{"formula": "fluorine-on-oxygen substitutional defect in In2O3 (amorphous)", "case": "O site originally coordinated by four In atoms at 2.10, 2.18, 2.21 and 2.22 Å", "xc": "HSE06 (relaxed in HSE06)", "remark": "a learned potential made the glass; not checked against measurements; one site in one model; one of its charges may have a lower form; includes a lasting rearrangement of the glass", "transition level below conduction band (+1/-1) [eV]": -1.08}
{"formula": "otherwise bare AlAs(110)", "case": "reaction Ga(C2H5)2* → GaC2H5* + H* + C2H4(g) (β-hydride elimination; the group's β H atom goes to a surface Al atom that is three or more bonds from its site) at two bonded surface atoms (Al-H and As-Ga(C2H5)2), in-plane supercell area 1.36 nm²", "xc": "rev-vdW-DF2//r²SCAN+rVV10", "remark": "not checked against measurements", "activation barrier [eV]": 1.19, "reverse barrier (from the adsorbed products) [eV]": 0.52, "overall barrier (largest rise from any state to a later one, desorption included) [eV]": 1.19}
{"formula": "elementary step HI_ad → H_ad + I_ad on the Mo(110) surface in the presence of 4.5 coadsorbed N(CH3)2 per nm²", "case": "slab cell with a surface area of 1.12 nm²", "xc": "r²SCAN+rVV10//rev-vdW-DF2", "remark": "not checked against measurements; the layer rearranges into a higher form than its reference, and a lower one may exist", "reaction energy (each species adsorbed separately) [eV]": -2.64}
{"formula": "reaction Co(EtCp)2(g) + Si2Cl6(g) + 8 H2(g) → CoSi2(s) + 7 C2H4(g) + 6 HCl(g)", "xc": "ωB97M(2) with measured sublimation enthalpies and rev-vdW-DF2's formation energy of the solid", "remark": "the same calculation in ωB97M-V missed its lab check", "reaction enthalpy at 298 K [eV]": 6.14}
{"formula": "MoSe2 (2H polytype, P63/mmc) containing 6.7×10²⁰ Sb atoms per cm³ on 2.08% of its Se lattice sites", "case": "neutral dopants periodically arranged in the layered bulk, cell fixed to the undoped r2SCAN+rVV10 one, spin-orbit interaction omitted", "xc": "r²SCAN on r²SCAN+rVV10 geometries", "remark": "not checked against measurements; the sampled k-points may miss some valleys", "Fermi level below the valence band edge [eV]": 0.228, "Fermi level below the conduction band edge [eV]": 1.181}
{"formula": "the reaction Ru(Me-amd)2(CO)2* → Ru(Me-amd)2(CO)* + CO* on Ru(0001) precovered with 3.8 NH per nm²", "case": "1.59 nm² cell, Me-amd: N,N'-dimethylacetamidinate", "xc": "rev-vdW-DF2", "Ru-C distance in the transition state (breaking bond) [Å]": 2.61, "magnitude of the transition state's imaginary frequency (rigid slab) [cm-1]": 230, "net Bader charge on the adsorbate in the transition state [e]": -1.15, "zero-point correction to the forward barrier [eV]": -0.04}
{"formula": "short-circuited W(110)/ZrO2(001)/W(110) capacitor with a polar Pca2_1 film", "case": "8 cation planes thick, bcc W strained to fit the film, abrupt single-domain model, polarization counted from cubic fluorite, with 1/2 O added for each outermost cation at its top interface", "xc": "TASK on r²SCAN+rVV10 geometries", "remark": "not checked against measurements", "difference between the polarities in the two interfaces' mean electron barrier (polarized up minus down) [eV]": -0.35}
{"formula": "Ru atom inserted into amorphous SnO2", "case": "E_F = E_CBM − E_g/2", "xc": "PBEsol on r²SCAN geometries", "remark": "not checked against measurements; a learned potential made the glass; the cell was lower at charge +1, +2, +3 and +4, which isn't counted; charge or spin leaves the guest in some cells", "most stable charge state [e]": 0.00}
{"formula": "MgZnO2 (Pmc2₁) with 3.12% Si on the Mg site, 6.6×10²⁰ Si atoms/cm³", "case": "ordered alloy, periodically repeated neutral dopants, lattice constants fixed at the undoped r2SCAN values, no SOC", "xc": "r²SCAN", "remark": "not checked against measurements", "number of free electrons per dopant": 2}
{"formula": "Br-doped InGaZnO4 (R3m, 6.25% of O sites substituted, 3.1×10²¹ cm⁻³)", "case": "Ga/Zn layer-ordered crystal, charge-neutral dopants repeated periodically, Ga_1Zn_3-coordinated site of symmetry 3m, cell at the pristine-host r2SCAN lattice, spin-orbit omitted", "xc": "LAK on r²SCAN geometries", "remark": "not checked against measurements; the structure may be peculiar to so small a cell", "Fermi level above the conduction band edge (undoped host with as many electrons in jellium) [eV]": 1.961}
{"formula": "solid Fe2(C4H8Se2)(CO)6 (C4H8Se2 has SMILES CC(C[Se-])C[Se-])", "case": "molecular crystal, SG Pnma, 4 f.u./primitive cell", "xc": "PBE0-D4//rev-vdW-DF2", "remark": "the same calculation in rev-vdW-DF2 missed its lab check on differences between like compounds", "static sublimation energy (no vibrations) [kJ/mol]": 103.8, "sublimation enthalpy at 298 K [kJ/mol]": 99.3, "D4 dispersion part of the static sublimation energy [kJ/mol]": 114.7}
{"formula": "Rh(CH2CHCH)/RhAl(110) adsorption system (Al/Rh-terminated, 11.9 Al/nm² preadsorbed)", "case": "slab cell with a surface area of 1.01 nm²", "xc": "RPBE//rev-vdW-DF2", "remark": "the same calculation in rev-vdW-DF2 missed its lab check on clean surfaces", "formation energy (against Rh(s), CH4(g) and H2(g)) [eV]": 2.04}
{"formula": "reaction Rh(acac)(cod)* → Rh(acac)* + cod* on Rh(211)", "case": "acac: acetylacetonate, cod: 1,5-cyclooctadiene", "xc": "harmonic transition-state theory on RPBE//rev-vdW-DF2", "remark": "the barrier may be too low, as DFT didn't follow the whole path; the barrier may be far too high, as the path may not begin at the reactant's lowest pose; DFT didn't follow the whole path", "log10 of the forward rate constant in s⁻¹ (200 °C)": 9.7, "log10 of the forward rate constant in s⁻¹ (300 °C)": 10.4, "log10 of the forward rate constant in s⁻¹ (400 °C)": 10.9, "log10 of the backward rate constant in s⁻¹ (300 °C, per site at unit coverages)": 1.9, "log10 of the reaction probability per collision from the gas (300 °C)": -6.8}
{"formula": "monoclinic Ga2O3", "case": "Hf_Ga–Be_Ga pair, charge +1, spin 1/2, on the Ga site with 4 O at a mean 1.84 Å and the Ga site with 6 O at a mean 2.00 Å, about C1 symmetry, nucleus: Ga with 6 O at 1.91 to 2.11 Å, 2.11 Å from the atom with the most spin", "xc": "HSE", "quadrupole coupling eQVzz/h of ⁶⁹Ga [MHz]": 23.1, "field-gradient asymmetry η": 0.12, "net spin on the atom (in its Voronoi cell) [electrons]": -0.006, "net s spin on the atom (in its PAW sphere) [electrons]": -0.003, "net p spin on the atom (in its PAW sphere) [electrons]": -0.006, "net d spin on the atom (in its PAW sphere) [electrons]": -0.001}
{"formula": "β-Si3N4 (0001) facet functionalized with NH2 at 6.0/nm² and NH at 6.0/nm²", "case": "N atom (in a molecule with no bond to the surface; bonded to 2 C and Si; accepting an H bond from N; one of 3 alike) of intact adsorbed SiH(NMe2)3, θ = 0.67 nm⁻²", "xc": "r²SCAN ΔSCF on r²SCAN+rVV10 geometries", "remark": "its lab check passed, but had no case like this", "core-level N 1s binding energy (from the vacuum level of the adsorbate-free surface, calibrated to one measured line) [eV]": 403.19, "core-level N 1s binding-energy shift (relative to the substrate's own line) [eV]": 2.77, "initial-state part of the N 1s shift (relative to the substrate's own line) [eV]": 1.92, "final-state (screening) part of the N 1s shift (relative to the substrate's own line) [eV]": 0.85}
{"formula": "gaseous SiH2Et2", "case": "name: diethylsilane", "xc": "binary-encounter-Bethe (BEB) theory on G0W0 levels//ωB97X-D3(BJ)", "remark": "this method missed its lab check", "peak total electron-impact ionization cross section [Å²]": 16.4}
{"formula": "the aqueous conversion of [Sr(C5H7O2)(OH)(H2O)5] (square antiprismatic, singlet, ligand bound by 2 carbonyl O) to [Sr(C5H7O2)(OH)(H2O)5] (capped trigonal prismatic, singlet, ligand bound by 1 carbonyl O)", "case": "ligand, in any protonation state: acetylacetonate", "xc": "ωB97M-V/SMD//B3LYP-D4 with 12 explicit outer waters and a learned potential's vibrations", "remark": "not checked against measurements; unsure by about 10 kJ/mol", "standard Gibbs energy change at 25 °C [kJ/mol]": 8.0}
{"formula": "one V atom on free-standing monolayer 1T-TiS2 with two S vacancies, one in each face and as close as they can be", "case": "at the transition state for passing through", "xc": "r²SCAN+rVV10", "distance from the sheet's mid-plane [Å]": 0.37, "Bader charge of V [e]": 1.19, "Hirshfeld moment of V [μB]": 2.30, "net spin moment [μB]": 5, "shortest V-S distance [Å]": 2.31, "shortest V-Ti distance [Å]": 2.81}
{"formula": "amorphous SiO2 surface with 4.1 OH nm⁻²", "case": "etch step (*O)2Si(OH)2 + HF(g) → (*O)SiF(OH)2 + *OH (HF breaking the Si-O back bond), at one SiO₄ unit with initial-state Si–O distances of 1.60, 1.63, 1.64 and 1.64 Å, lateral cell area 1.45 nm²", "xc": "HSE06-D3(BJ)//r²SCAN+rVV10", "remark": "not checked against measurements; one patch of a glass that a learned potential made; one site of one small amorphous model; the surface is metastable, as it has a lower form", "adsorption energy before reaction (negative if bound) [eV]": -0.74, "reaction energy (from the separated reactants to the product) [eV]": -0.46, "reaction energy (from the separated reactants to the product, at the best site found) [eV]": -0.73}
{"formula": "amorphous In-Ga-O with In:Ga = 3:1", "case": "O atom (bonded to 3 In; 3.00 Å from the defect) at an O vacancy with one H 2.3 Å away (charge -1; as H on metal; the missing O was bonded to 3 In; the metals nearest to the vacant site are In at 1.3 Å, In at 2.0 Å, In at 2.5 Å, In at 3.7 Å and In at 3.8 Å)", "xc": "HSE06 on r²SCAN geometries", "remark": "such values missed their lab check; a learned potential made the glass; the structure isn't a minimum in HSE06; it may ionize in a larger cell; metals trap two of the electrons, and in HSE06 such forms are almost never as stable as charge +1", "quadrupole coupling C_Q of ¹⁷O [MHz]": 5.96}
{"formula": "adsorbate-free Cu(100)", "case": "C atom (bonded to 2 H and C, and to Cu of the surface; one of 2 alike) of intact adsorbed C2H4, θ = 0.99 nm⁻²", "xc": "RPBE ΔSCF on r²SCAN+rVV10 geometries", "core-level C 1s binding energy (from the Fermi level, calibrated to one measured line) [eV]": 284.06}
{"formula": "(110)-oriented silicon in which every top surface atom carries one H atom", "case": "etch step (*Si)(*SiH)2SiBr + HBr(g) → (*Si)(*SiH)SiBr2 + *SiH2 (HBr breaking the Si-Si chain bond), A_cell = 1.25 nm²", "xc": "HSE06-D3(BJ)//r²SCAN+rVV10", "remark": "not checked against measurements", "adsorption energy before reaction (negative if bound) [eV]": -0.26, "reaction energy (from the separated reactants to the product) [eV]": 1.03}
{"formula": "free-standing ZrO2 slab (parent phase: polar orthorhombic Pca21, orientation: (001), cation layers: 6)", "case": "polar axis c, 1×2 cell, with 2 × (OH⁻ added on the positive face and H⁺ added on the negative face), doped with 1 La for Zr and 1 interstitial H per 53 Å² cell, dopants in the middle layers", "xc": "one-shot HSE06 on r²SCAN+rVV10 orbitals and geometries", "remark": "not checked against measurements; includes a rearrangement of a face", "solution energy (taking up hexagonal La2O3 and H2O and giving off monoclinic ZrO2) [eV per La]": -0.039}
{"formula": "C_O near the a-Al2O3/a-InGaZnO4 interface", "case": "a-InGaZnO4 side of interface 1, d = 6.9 Å", "xc": "HSE", "remark": "one site in one model; shallow levels aren't counted; includes a wider rearrangement of the stack", "stable charge across the gap of amorphous InGaZnO4 [e]": 6}
{"formula": "Cu2Al3", "sg": "P-3m1", "case": "free-standing [10-10] NW (diameter 0.62 nm), 15 atoms per unit cell, composition Al9Cu6", "xc": "RPBE on rescaled r²SCAN geometries", "remark": "run without spin, though it may be magnetic", "density of states at the Fermi level [states/(eV atom)]": 1.05}
{"formula": "wet-chemical oxidation of silicon by an aqueous NH3/H2O2 mixture as modeled at the Si-Si bond of the Si(SiH3)3-SiH3 cluster", "case": "+3 explicit H2O, [preassociated etchant] = 1 M, stepwise oxidation", "xc": "ωB97M-V/SMD//B3LYP-D4", "remark": "this method missed its lab check", "electronic energy of the reactant complex relative to the separated reactants [kJ/mol]": -26.0, "electronic energy of the intermediate relative to the separated reactants (with the bond whole) [kJ/mol]": -18.3, "electronic energy of the second transition state relative to the separated reactants (Si-O forms, Si-Si breaks and O-O breaks) [kJ/mol]": 12.3, "electronic energy of the product complex relative to the separated reactants [kJ/mol]": -503.5}
{"formula": "V-substituted ZnO (P63mc, Zn-site dopant fraction 1.39%, dopant density 5.9×10²⁰ cm⁻³)", "case": "neutral dopants arranged periodically, fixed undoped r2SCAN cell, without spin-orbit interaction", "xc": "r²SCAN", "remark": "not checked against measurements", "share of the conduction band edge on V [%]": 0.5, "spin splitting of the conduction band edge (minority minus majority) [eV]": 0.008}
{"formula": "a Ge dangling bond (backed by three Ge) with N in place of the Ge near the interface of GeO2 on Ge(001)", "case": "1.4 Å into the Ge from interface 2", "xc": "HSE", "remark": "one site in one model; a metastable level; this method missed its lab check", "transition level above valence band of Ge (0/-1) [eV]": 0.46, "transition level above valence band of Ge (-1/-2) [eV]": 0.31}
{"formula": "wurtzite Al0.75Sc0.25N with zirconium substituted on 6.25% of cation sites and a compensating cation-vacancy concentration of 2.08% of cation sites", "case": "-3% biaxially strained (0001) film, disorder represented by a single Al32Sc12Zr3N48 SQS, concerted polarization flip through the flat-layered hexagonal structure", "xc": "LDA", "remark": "the same calculation in r2SCAN+rVV10 missed its lab check; real films switch at far lower fields", "intrinsic coercive field from the path's steepest slope (forward) [MV/cm]": 29.1, "intrinsic coercive field from the path's steepest slope (backward) [MV/cm]": 29.0}
{"formula": "luzonite Ga3AlAs4", "sg": "P-43m", "case": "Co on Ga's site, an ordered alloy, in the growth that favours it most, with chemical potentials relative to the elements of -0.17 eV for Co and -0.56 eV for Ga", "xc": "r²SCAN with HSE06 band edges", "remark": "not checked against measurements", "formation energy with Fermi level at valence band top (charge +2) [eV]": 2.39, "formation energy with Fermi level at valence band top (charge -1) [eV]": 1.83, "formation energy with Fermi level at valence band top (charge -2) [eV]": 3.57, "formation energy with Fermi level in mid gap [eV]": 0.99}
{"formula": "the gas-phase abstraction Pt(CH3)2(CO)2 + CH3 → Pt(CH2)(CH3)(CO)2 + CH4", "xc": "ωB97X-D3(BJ)", "activation entropy at 298 K and 1 bar (from separated reactants, doublet path) [J/(mol K)]": -133.8, "zero-point contribution to the activation enthalpy (from separated reactants, doublet path) [kJ/mol]": -2.0}
{"formula": "a-Al2O3 with an areal fluorine density of 7.2×10¹⁴ cm⁻²", "case": "ligand transfer F* + Si(CH3)3(NMe2) → NMe2* + SiF(CH3)3, which hands NMe2 to a top Al atom (originally bonded to 2 O and 2 F), 1.11 nm² slab cell", "xc": "HSE06-D3(BJ)//r²SCAN+rVV10", "remark": "r2SCAN+rVV10 missed its lab check on barriers; a higher saddle may lie on the way; one patch of a glass that a learned potential made; the surface is metastable, as it has a lower form", "activation barrier (from the adsorbed state) [eV]": 1.04, "transition-state energy (relative to the separated reactants) [eV]": -0.21, "reverse barrier (from the adsorbed products) [eV]": 0.33, "overall barrier (largest rise from any state to a later one, desorption included) [eV]": 1.11}